Simulation summary

[ωB97X-D3(BJ)] the gas-phase reaction SiCl(CH3)3 + SiF(OSiH3)3 → SiF(CH3)3 + SiCl(OSiH3)3, second reactant: a molecular model of a fluoride; surface modeled: silica: length of the newly formed Si–F bond in the first product = 1.62 Å, Mayer bond order (MBO) of the newly formed Si–F bond in the first product = 1.07, Hirshfeld atomic charge of silicon in product 1 = 0.45 e, Si-Cl bond length in the second product (bond formed by the reaction) = 2.06 Å, Si-Cl Mayer BO (bond formed, product 2) = 1.12, Hirshfeld atomic charge of silicon at the reaction centre in the second product = 0.57 e